Computed values

We ran PBE on V<sub>Ta</sub> (q = 0) in TiSi<sub>2</sub>TaC<sub>4</sub> (space group P3m1) (calculated in a cell of 32 atoms) and found that its electronic density of states near the Fermi level (within about 0.4 eV) is 0.177 states/eV per atom.

When Mo substituting for Cr in C15 NbCr2 (space group Fd-3m) (1 in 16) is calculated with PBEsol (remark: doubtful), the electronic density of states near the Fermi level (within about 0.4 eV) is 1.027 states/eV per atom.

When a neutral Al vacancy in Y2AlSi2 (space group C2/m) (35-atom cell) is calculated with PBE, the electronic density of states near the Fermi level (within about 0.4 eV) is 0.511 states/eV per atom.

When N<sub>i</sub> (q = 0) in TiNbC (space group P3m1) (calculated in a cell of 27 atoms) is calculated with r²SCAN, the electronic density of states near the Fermi level (within about 0.4 eV) is 0.567 states/eV per atom.

We ran PBEsol on As<sub>Cu</sub> (q = 0) in ZrCuSiAs (space group P4/nmm) (calculated in a cell of 32 atoms) and found that its electronic density of states near the Fermi level (within about 0.4 eV) is 0.287 states/eV per atom.

When ScHf<sub>4</sub>AlN<sub>2</sub> (space group P-6m2) is calculated with r²SCAN, the electronic density of states near the Fermi level (within about 0.4 eV) is 0.569 states/eV per atom.

We ran PBE on B<sub>N</sub> (next to 3 Ti and 3 Zr) in ZrTiN<sub>2</sub> (space group R-3m) (sublattice concentration 1/16) and found that its electronic density of states near the Fermi level (within about 0.4 eV) is 0.365 states/eV per atom.

We ran PBEsol on Ga<sub>Si</sub> (site 6 of 7) in NbSi<sub>7</sub>C<sub>8</sub> (space group P3m1) (doped with 4.76% gallium) and found that its electronic density of states near the Fermi level (within about 0.4 eV) is 0.127 states/eV per atom.

When Sn<sub>7</sub>Ge (space group P-43m) is calculated with PBEsol, the electronic density of states near the Fermi level (within about 0.4 eV) is 0.102 states/eV per atom and the mixing energy relative to Ge and Sn in the Fd-3m structure is 19.62 meV per atom.

We ran BLYP on SrGa<sub>2</sub> (space group P6/mmm) and found that its electronic density of states near the Fermi level (within about 0.4 eV) is 0.431 states/eV per atom.

We ran PW91 on Ag (space group Fm-3m) and found that its electronic density of states near the Fermi level (within about 0.4 eV) is 0.285 states/eV per atom, its Hill shear modulus is 27.70 GPa, its E<sub>VRH</sub> is 75.41 GPa, its C<sub>11</sub> is 107.7 GPa, its C<sub>12</sub> is 81.93 GPa and its C<sub>44</sub> is 45.97 GPa. In experiments on it, the shear modulus is 30.3 GPa (fcc), the Young's modulus is 83 GPa (fcc), the C11 is 124 GPa (A1, single crystal, 298 K, adiabatic), the C12 is 93 GPa (single crystal, 300 K) and the C44 is 46 GPa (single crystal, 300 K).

When Sn<sub>Ge</sub> (site 2 of 3) in W<sub>4</sub>Ge<sub>3</sub>Si<sub>5</sub> (space group Amm2) (sublattice concentration 1/6) is calculated with optB88-vdW, the electronic density of states near the Fermi level (within about 0.4 eV) is 0.194 states/eV per atom.

We ran r²SCAN on Nb<sub>C</sub> (q = 0) (next to 1 Nb and 5 Ta) in Ta<sub>5</sub>NbC<sub>3</sub> (space group P1) (calculated in a cell of 36 atoms) and found that its electronic density of states near the Fermi level (within about 0.4 eV) is 0.393 states/eV per atom.

When orthorhombic Ag<sub>3</sub>Sn is calculated with r²SCAN, the electronic density of states near the Fermi level (within about 0.4 eV) is 0.270 states/eV per atom.

We ran r²SCAN on TaWS4 (space group P-6m2) and found that its electronic density of states near the Fermi level (within about 0.4 eV) is 0.320 states/eV per atom.

We ran r²SCAN+SOC on N<sub>i</sub> (q = 0) in WV<sub>6</sub>N<sub>7</sub> (space group R-3) (calculated in a cell of 28 atoms) and found that its electronic density of states near the Fermi level (within about 0.4 eV) is 0.478 states/eV per atom.